Computed values

[r²SCAN] (10-10)-oriented AlCo4Fe surface in #156: surface energy per unit area = 2.55 J m⁻²
[r²SCAN] Y2IrO6 in P212121: formation enthalpy = -2.51 eV per atom